Calculated properties

[r2SCAN on r2SCAN+rVV10 geometries] bare Mo(110), reacted SiCl2 (split into Si (on Mo) and 2 × Cl (on Mo)), coverage 0.89 per nm² (remark: other products may be lower): surface work function in the presence of the adsorbate = 4.62 eV
[DFT-HSE06] O-site N dopant in amorphous InGaZnO (In/Ga/Zn = 1/3/2), where the host O had one 1.87 Å bond to Ga and two bonds to In of 2.07 and 2.07 Å (remark: a learned potential made the glass; not checked against measurements, and a related check on crystals missed; a single hole may be bound too weakly; one site in one model): E_CBM - E(+/0) = 1.94 eV, E_CBM - E(0/-) = 0.62 eV, E(+/0) - E_VBM = 0.90 eV, E(0/-) - E_VBM = 2.21 eV
[r2SCAN+rVV10] wurtzite AlN with La on 33.3% of the cation sites, (0001) film at +3% biaxial strain, one quasi-random Al32La16N48 cell, single domain (remark: this method missed its lab check): d33,f along the film normal = 6.39 pm/V
[DFT-PBEsol] a 6-atom Cu cluster on 4H-SiC(0001), with one H on each top Si atom, lowest form found, unreacted with the surface (remark: the same calculation in r2SCAN+rVV10 missed its lab check; rests on an intact structure that is metastable against reacting with the surface): E_b = [n E_adatom/slab − E_cluster/slab − (n − 1) E_slab]/n = 1.42 eV, formation energy per metal atom (reference: bulk metal) = 1.63 eV, E_bind per atom, free-atom reference (positive = stable) = 2.44 eV, energy required to break up into separate 4- and 2-atom clusters on the surface = 2.28 eV, energy required to break up into separate 3- and 3-atom clusters on the surface = 2.68 eV
[r2SCAN+rVV10] HfF4 (100) surface, reaction Hf(acac)2* + F* + Hacac(g) → Hf(acac)3* + HF(g) at a top Hf atom (originally bonded to 6 F), 1.52 nm^2 surface supercell (remark: not checked against measurements; a state may be metastable): reaction energy for uptake of the ligand = 0.54 eV
[a collision-limit estimate on r2SCAN-D4//PBE0-D3(BJ) with Lindemann falloff] gas-phase reaction WF5 → WF4 + F (remark: not checked against measurements): log10 of the upper limit to the rate constant in s⁻¹ at 300 °C in 100 Pa of N2 = -26.7
[LAK on r2SCAN geometries] amorphous In-Zn mixed oxide with a molar In-to-Zn ratio of 1:1, In atom (bonded to 6 O; 3.59 Å from the defect) at an O vacancy holding two H (charge 0; as two H on metals; the missing O was bonded to 2 In and 1 Zn; nearest metals Zn at 1.9 Å, In at 2.0 Å, In at 2.1 Å, In at 3.1 Å and In at 3.4 Å) (remark: such values missed their lab check, which had only other elements; a learned potential made the glass; includes a lasting rearrangement of the glass): nuclear quadrupole interaction constant C_Q(¹¹⁵In) = 220 MHz
[rev-vdW-DF2] N2H4* → NH2NH* + H* on acac-precovered Rh(111) (1.3 acac/nm²), 1.57 nm² cell, acac: acetylacetonate: r(N···H) of the scissile bond in the transition structure = 1.60 angstrom, imaginary frequency of the transition state (magnitude, rigid slab) = 777 1/cm, total net Bader charge of the adsorbed species in the TS geometry = 0.04 e, ZPE correction to E_a,fwd = -0.24 eV
[rev-vdW-DF2] clean Si(001)-2×1, band of the wag of PH2 bonded to Si (one mode per cell) at the reacting site after the step PH3(g) → PH2* + H* (at the two atoms of one dimer (bare Si and bare Si)), 2.4 nm² cell (remark: not checked against measurements; the product may have lower forms): IR intensity per cell with the field normal to the surface = 1.5 km/mol
[r2SCAN ΔSCF on r2SCAN+rVV10 geometries] (101) face of alpha-cristobalite SiO2 with 2.4 O-bound trimethylsilyl groups and 2.4 OH groups per square nanometre, O atom (in C5H10O2; bonded to C, and to Si of the surface) of reacted tBuCOOH (turned into C6H13O2 (with CH3 from the slab, on Si)), at a coverage of 0.61/nm² (remark: not checked against measurements; one of several forms of this termination; other products may be lower): core-level O 1s binding-energy shift (relative to O bonded to C in gaseous tBuCOOH) = -0.85 eV, initial-state part of the O 1s shift (relative to O bonded to C in gaseous tBuCOOH) = 0.28 eV, final-state (screening) part of the O 1s shift (relative to O bonded to C in gaseous tBuCOOH) = -1.13 eV
[DFT-HSE06] N-Al2Ga dangling bond near the polar Al0.25Ga0.75N/SiO2 interfaces, distance from interface 2 1.0 Å, within Al0.25Ga0.75N, (000-1) N-face in contact with SiO2 (remark: one site in one model; shallow levels aren't counted): most stable defect charge state with the Fermi energy at the valence-band maximum of Al0.25Ga0.75N = 0.00 e, stable defect charge state at E_F = E_C of Al0.25Ga0.75N = -1 e
[DFT-r2SCAN] In-Ga-Zn oxide (amorphous, 2:3:1 metal atomic ratio), Zn atom (bonded to 4 O at 1.97 to 2.05 Å), non-defective cell, melt-quench realization 2 (remark: such values missed their lab check; a learned potential made the glass): zinc-67 quadrupolar coupling C_Q = -8.5 MHz, η_Q = 0.42
[HSE06 on r2SCAN geometries] amorphous In-Ga-Zn oxide (In:Ga:Zn = 1:1:2), O atom (bonded to 1 In, 1 Ga and 1 Zn at 1.91 to 2.17 Å), defect-free, quenched sample 4 (remark: such values missed their lab check; a learned potential made the glass; the sign means little, as η is near 1): C_Q (e²qQ/h) of ¹⁷O = -2.21 MHz
[a collision-limit estimate on CCSD(T)//PBE0-D3(BJ)] the gas-phase reaction W(CO)5(PH3) → W(CO)5 + PH3 (remark: not checked against measurements): log10(k∞,max/s⁻¹) at 200 °C = 0.1, log10(k∞,max/s⁻¹) at 300 °C = 3.3, log10(k∞,max/s⁻¹) at 400 °C = 5.5
[DFT-HSE06] polar orthorhombic (Pca21) HfO2 with In on 6.25% of the cation sites and Ta on 6.25% of the cation sites, unstressed, one Hf28In2Ta2O64 special quasi-random structure, single-domain, long axis labelled 1, positive 3 along the polarization relative to the fluorite parent phase (remark: not checked against measurements): piezoelectric coefficient d33 = -1.7 pm/V, piezoelectric coefficient d31 = -5.5 pm/V, piezoelectric coefficient d32 = -1.1 pm/V, piezoelectric coefficient d15 = -4.1 pm/V, piezoelectric coefficient d24 = 5.5 pm/V, piezoelectric strain coefficient d33,f of a laterally clamped film, along c = -3.39 pm/V
[optB88-vdW//rev-vdW-DF2] *CHCHO → *C2H2 + *O over Cu(111) (remark: not checked against measurements): reaction energy E_rxn, non-interacting separate adsorbates = 0.61 eV
[DFT-PBEsol] Ti3Ni4 (space group R-3), r2SCAN structure: resistivity–mean free path product for transport along a, constant-λ approximation = 20.1 ×10⁻¹⁶ Ω m², ρλ along the c axis at constant λ = 12.5 ×10⁻¹⁶ Ω m², ρ·λ (constant-MFP model, with ρ taken as 3/Tr σ) = 16.7 ×10⁻¹⁶ Ω m²
[DFT-PBEsol] wurtzite GaN alloyed with Sr and Zr at 8.33% and 8.33% of the cation sites, respectively, zero stress, single Ga40Sr4Zr4N48 SQS, homogeneous polarization switching via the nonpolar h-BN-like phase (remark: not checked against measurements): ferroelectric switching barrier = 353.7 meV per formula unit, ΔE between final and initial polarization states, E_final − E_initial, with dopants kept on their original sites = 19.0 meV per formula unit, ferroelectric polarization P_s along c, half of the total reversal 2P_s = 122.7 μC/cm2
[r2SCAN+rVV10 on rescaled rev-vdW-DF2 geometries] H in place of one Si atom in the top plane of the Si-terminated C54-TiSi2(111) surface, axes a < b < c, H sits at the side of the vacancy, whose formation is included (remark: the same calculation in rev-vdW-DF2 missed its lab check on pure metals; the clean surface is partly reconstructed): substitution energy (H taken from gaseous ½ H2, Si returned to solid Si) = 0.03 eV, solute segregation energy (zero at the corresponding site 4.4 Å deep, negative where this site is more stable) = -1.85 eV
[DFT-HSE06] wurtzite AlN (space group P63mc), selenium-on-nitrogen substitution (SeN), lowest formation energy configuration for each q (remark: not checked against measurements): ΔE_form at ε_vol = -1.5% (hydrostatic), q = +1, E_F at VBM = 313 meV, ΔE_form at ε_vol = +1.5% (hydrostatic), q = +1, E_F at VBM = -305 meV, change in defect formation energy at -2% biaxial strain in the (001) plane for charge state +1, with the Fermi level at the VBM = 461 meV, change in defect formation energy at +2% biaxial strain in the (001) plane for charge state +1, with the Fermi level at the VBM = -439 meV, ΔE_form (-1% strain, uniaxial stress ∥ [100], q = +1, E_F at VBM, most stable orientation) = 75 meV, ΔE_form (+1% strain, uniaxial stress ∥ [100], q = +1, E_F at VBM, most stable orientation) = -78 meV
[harmonic transition-state theory on optB88-vdW//rev-vdW-DF2] reaction Ir(C2H4)(acac)* → Ir(acac)* + C2H4* on Ir(111), acac: acetylacetonate (remark: the same calculation in rev-vdW-DF2 missed its lab check on barriers; the barrier may be too low, as DFT didn't follow the whole path): log10 k_fwd (s⁻¹) at 200 °C = 4.6, log10 k_fwd (s⁻¹) at 300 °C = 6.0, log10 k_fwd (s⁻¹) at 400 °C = 7.0, log10 of the reverse rate constant in s⁻¹ at 300 °C, per site at unit coverages = 7.5
[transition-state theory on rev-vdW-DF2//r2SCAN+rVV10] clean Ge(001)-2×1 with +1.5% in-plane biaxial strain, reaction Si2H6(g) → SiH3* + SiH3* (dissociative adsorption; the two halves go to facing atoms of two dimer rows) at whichever two nearby dimer atoms give the lowest path (bare Ge and bare Ge), periodic surface cell, 2.64 nm² (remark: r2SCAN+rVV10 missed its lab check on barriers; a lower path may exist): lg(r/s⁻¹) per free surface site, gas → TS, 1 Torr, 300 °C = -3.9, lg(r/s⁻¹) per free surface site, gas → TS, 1 Torr, 400 °C = -3.1, lg(r/s⁻¹) per free surface site, gas → TS, 1 Torr, 500 °C = -2.6, lg(k/s⁻¹), adsorbed state → TS, at 300 °C = 3.6, lg(k/s⁻¹), adsorbed state → TS, at 400 °C = 4.8, lg(k/s⁻¹), adsorbed state → TS, at 500 °C = 5.7
[DFT-PBEsol] polar Pca2₁ orthorhombic HfO2, (111) film, -2% epitaxial strain (remark: not checked against measurements): ε_r^S (static, mean) = 21.1, out-of-plane static relative permittivity of the film, strain-clamped = 22.6, ε_∞ (mean) = 5.15, ε_11^S (static, a = long axis) = 18.9, b-axis static k value at fixed strain = 23.1, clamped static relative permittivity along the polar axis c = 21.4
[PBEsol ΔSCF on r2SCAN+rVV10 geometries] a-InGaZnO4 with OH coverage of 6.9 nm⁻², surface O atom (bonded to Ga and In, and to Zr of the adsorbate; 0.4 Å below the adsorbate-free surface's top heavy atom) beside reacted Zr(NMe2)4 (turned into C8H25N4Zr (with H from the slab, on Ga and O)), at a coverage of 0.86/nm² (remark: its lab check passed, but had no case like this; one small patch, and a learned potential made the glass; the surface is metastable, as it has a lower form; other products may be lower): O 1s core-electron binding energy (CEBE) from the adsorbate-free substrate's vacuum level on a scale anchored to one measured line = 534.63 eV, E_B(O 1s) − E_B(substrate O 1s) = -0.01 eV
[optB86b-vdW] antiparallel PtS2 homobilayer with an interlayer registry midway between AbC AcB and AbC BaC, under a normal load of 4 GPa, stacking sequence read from the bottom, uppercase = anion (remark: not checked against measurements; sensitive to the choice of valence shells): stacking energy (enthalpy) referenced to AbC AcB = 56.91 meV per unit cell, interlayer spacing d (between the facing atomic planes) = 2.556 angstrom
[HSE06 on r2SCAN geometries] Nb-substituted SnO2 (P42/mnm, Sn-site dopant fraction x = 6.25%, N_Nb = 1.7×10²¹ cm⁻³), periodically doped with neutral impurities, r2SCAN cell parameters from before doping, excluding SOC (remark: not checked against measurements): mean energy of the minority-spin Nb d level in the conduction band (above the valence band edge) = 6.03 eV, bottom of the minority-spin Nb d level in the conduction band (above the valence band edge) = 5.68 eV, top of the minority-spin Nb d level in the conduction band (above the valence band edge) = 6.31 eV, fractional occupation of the conduction-band Nb d level in the minority spin channel = 0.0 %, share on Nb of the minority-spin Nb d level in the conduction band = 57 %
[ωB97X-D3(BJ)] pre-reactive complex in the gas-phase reaction of ScCl3 with CH3CH(CH3)OH forming Sc(CH3CH(CH3)O)Cl2 and HCl, multiplicity: singlet: Sc–Cl distance (bond broken in the reaction) = 2.30 angstrom, Mayer bond order of the reaction's scissile Sc–Cl bond = 1.01, H–O distance (bond broken in the reaction) = 0.97 angstrom, Mayer bond order of the reaction's scissile H–O bond = 0.94, Sc–O distance (bond formed in the reaction) = 2.13 angstrom, MBO(Sc–O) for the bond formed during the reaction = 0.35
[PBEsol + Boltzmann transport with a constant mean free path] KHg2 (space group Imma), r2SCAN structure, axes a < b < c (remark: not checked against measurements): [ρ(B) − ρ(0)]/ρ(0) (orbital, B ⊥ J, mean of three axes, Bλ = 100 T nm) = 1.9 %, [ρ(B) − ρ(0)]/ρ(0) (orbital, B ⊥ J, mean of three axes, Bλ = 1000 T nm) = 44 %, longitudinal orbital MR ratio [ρ(B) − ρ(0)]/ρ(0) at Bℓ = 100 T nm, three-axis mean = 1.6 %, longitudinal orbital MR ratio [ρ(B) − ρ(0)]/ρ(0) at Bℓ = 1000 T nm, three-axis mean = 26 %
[r2SCAN+rVV10] w-GaN:In with In at 25% of cation sites, no applied stress, one SQS realization with cell contents Ga36In12N48, uniformly poled (one domain): clamped-ion contribution to the piezoelectric constant e33 = -0.85 C/m2, relaxed-ion minus clamped-ion piezoelectric constant e33 = 1.80 C/m2, elastic constant C33 without internal-strain relaxation = 418 GPa
[harmonic transition-state theory on r2SCAN+rVV10//rev-vdW-DF2] Ti(CH2)(CH3)(ads) → Ti(CH3)(ads) + CH2(ads) on Al3Ti(110) with Al termination (remark: the same calculation in rev-vdW-DF2 missed its lab check on barriers; the saddle has no imaginary mode on a rigid slab): log10 of the reverse rate constant in s⁻¹ at 300 °C, per site at unit coverages = 8.4
[ωB97X-D3(BJ)] gaseous WCp(CO)(NO)⁻, doublet, anion of: carbonyl(cyclopentadienyl)(nitrosyl)tungsten: net atomic charge of tungsten in the Hirshfeld scheme = 0.12 e, charge on the Cp moiety from Hirshfeld population analysis = -0.30 e, Hirshfeld (stockholder) charge of bound CO = -0.33 e, Hirshfeld charge on the nitrosyl ligand = -0.49 e, Hirshfeld atomic spin population of tungsten = 0.92, cyclopentadienyl ligand spin population from Hirshfeld analysis = 0.15
[r2SCAN+rVV10] O vacancy near the interface of SiO2 on polar GaN surfaces, 3.0 Å into the amorphous SiO2 from interface 1, the Ga face, (0001), of GaN against SiO2, total charge 0, reaction: Si-Si + H2 → Si-H + H-Si (remark: one path at one site in one model; may include a change elsewhere in the stack; not checked against measurements): initial-state energy relative to the isolated neutral site and gas-phase H2 = -0.06 eV, E_TS − E(site⁰) − E(H2, gas) = 2.46 eV, energy of the reaction-path end point relative to the neutral site and H2 at infinite separation = -0.14 eV